Simulation summary

We ran r2SCAN+rVV10 on the ligand transfer F* + AlCl(CH3)2 → CH3* + AlFCl(CH3), which hands CH3 to a top In atom (originally bonded to 6 F; already with 2 CH3 in place of as many F) on (01-12) surface of InF3 (A = 1.17 nm² per surface cell) (remark: other bonds change too) and found that its Bader charge of the reacting F atom in the activated complex is -0.88 e, its Bader charge of the reacting Al atom in the activated complex is 2.44 e and its Bader charge of the reacting C atom in the activated complex is -0.43 e.